DFT results

Compound, Space group, Case, Method, Remark, Result
ScVZn2, P4/mmm, spins alternating (100) planes, DFT (LDA), doubtful: it includes the strain energy of another functional's geometry, energy relative to the ferromagnetic start -120.9 meV per V atom
monoclinic Ni2AuCuSn4, P2/m, -, SevenNet-l3i5 (machine-learned potential), -, volume 19 Å³ per atom